Formula, Symmetry, System, Theory, Mean density of states in a window of roughly ±0.4 eV centred on EF [states/eV per atom], max. atomic spin moment ms [μ_B]
Pt3Pd3Cr2, Fmmm, spins antiparallel between neighbouring (100) planes, r2SCAN, 1.171, 3.288